* As6S2Te7 [C2/m]: r2SCAN+D3(BJ) d_avg (As site to first-shell neighbours) 2.818 Å
* SrAs [C2/m]: DFT-r2SCAN d_avg (As site to first-shell neighbours) 2.968 Å
* Y2InGaAl3As7 [Cm]: DFT-r2SCAN d_avg (As site to first-shell neighbours) 2.537 Å
* Al3B5N5As3 [P3m1], constrained to the Al3B5N5P3 lattice: r2SCAN+rVV10 (remark: doubtful: the result may have an error that comes from the set-up or the analysis) d_avg (As site to first-shell neighbours) 2.430 Å
* Sr2As2O2S3 [C2/m]: DFT-r2SCAN d_avg (As site to first-shell neighbours) 1.750 Å
* C7H6As2 [P2_1]: HSE06+D3 d_avg (As site to first-shell neighbours) 1.660 Å